Calculated properties

TiV3 (P4/nmm, no. 129); PET-MAD-S 1.6 (machine-learned potential); formation energy 0.03 eV per atom